Compound, Symmetry, System, Functional, Remark, Result
NbCu2Al, "P4mm, no. 99", -, HSE06, doubtful: it includes the strain energy of another functional's geometry, formation energy -0.17 eV atom⁻¹
ZnPd3, "I4/mmm, no. 139", -, PBEsol, -, lowest q = 0 optical phonon frequency ν_opt (minus sign if imaginary) 134.7 cm^-1
CdI2-type SiS2, -, ε_biax = -1.5% in the (0001) plane, rVV10, -, lowest q = 0 optical phonon frequency ν_opt (minus sign if imaginary) 224.4 cm^-1
LaCoSi, "P4/nmm, no. 129", -, SOGGA, -, formation energy -0.76 eV atom⁻¹
La2Pt4ZnAg3, "C222, no. 21", ε_biax = -2% in the (100) plane, PBEsol, without LO-TO splitting, highest Γ-point phonon frequency 210 cm^-1
Ta2CrMn2Fe, "C2/m, no. 12", -, vdW-DF-cx, -, total magnetic moment per atom 0.49 μ_B/atom
Fe2Pd3Zn, P4/mmm, -, PBEsol+SOC, -, total magnetic moment per atom 1.11 μ_B/atom
GdMnFeSi2, "I-4m2, no. 119", -, HSE06, doubtful, volume per atom 17.2 Å³ per atom